DFT results

At the HISS level, palladium at the silicon position in α-quartz SiO2 (net spin 1 μB at charge -1 and 0 μB at charge -2, in a metastable form at charge -1) (remark: a lower state was found) shows a generalised configuration coordinate offset ΔQ between the -1 and -2 charge states of 3.92 amu^½ Å and a maximum atomic displacement between charge states -1 and -2 of 0.37 Å. According to DFT (r2SCAN), a silicon vacancy in zinc-blende SiC (net spin 2 μB at charge 0 and 3 μB at charge -1, in a metastable form at charge 0) (remark: may be a broken-symmetry spin state) has a generalised configuration coordinate offset ΔQ between the 0 and -1 charge states of 0.60 amu^½ Å and a maximum atomic displacement between charge states 0 and -1 of 0.05 Å. At the hybrid DFT (HSE06) level, a hafnium interstitial defect in diamond cubic Si (Fd-3m) (net spin 2 μB at charge +2 and 3 μB at charge +1) (remark: the spin is unsure) shows a generalised configuration coordinate offset ΔQ between the +2 and +1 charge states of 0.96 amu^½ Å and a maximum atomic displacement between charge states +2 and +1 of 0.06 Å. At the HISS level, a molybdenum interstitial defect in wurtzite GaN (net spin 0 μB at charge +4 and 1 μB at charge +3, in a metastable form at charge +3) (remark: a lower electronic state was found; an unsure charge correction) shows a generalised configuration coordinate offset ΔQ between the +4 and +3 charge states of 3.99 amu^½ Å and a maximum atomic displacement between charge states +4 and +3 of 0.28 Å. At the hybrid DFT (HSE06) level, the hydrogen–vacancy complex (H_i–V_O) in beta-Ga2O3 (C2/m) (on the O site with 3 Ga neighbours at a mean 1.91 Å, net spin 1 μB at charge +2 and 0 μB at charge +1, in a metastable form at charge +2) (remark: one charge is never the lowest (negative U); the pair isn't bound at some charges) shows a generalised configuration coordinate offset ΔQ between the +2 and +1 charge states of 2.47 amu^½ Å and a maximum atomic displacement between charge states +2 and +1 of 0.27 Å. According to HISS, Rh on Al's site in alpha-Al2O3 (R-3c) (net spin 1 μB at charge +1 and 0 μB at charge 0) has a generalised configuration coordinate offset ΔQ between the +1 and 0 charge states of 0.84 amu^½ Å and a maximum atomic displacement between charge states +1 and 0 of 0.06 Å. According to DFT (r2SCAN), Cr on Ge's site in diamond-cubic Ge (Fd-3m) (net spin 3 μB at charge -1 and 4 μB at charge -2) (remark: one charge would lose its carrier to a band; this level is far from its measurements) has a generalised configuration coordinate offset ΔQ between the -1 and -2 charge states of 2.83 amu^½ Å and a maximum atomic displacement between charge states -1 and -2 of 0.15 Å. According to hybrid DFT (HSE06), Rh on Si's site in β-Si3N4 (P63/m) (net spin 0 μB at charge +1 and 1 μB at charge 0) has a generalised configuration coordinate offset ΔQ between the +1 and 0 charge states of 1.54 amu^½ Å and a maximum atomic displacement between charge states +1 and 0 of 0.12 Å.